DFT results

Hg4Si3GeSe4 (Cm, monoclinic) was studied in LDA (remark: doubtful: it includes the strain energy of another functional's geometry), where its ΔE_mix vs. Pmn21 HgGeSe and Pmn21 HgSiSe equals 0.311 meV per atom.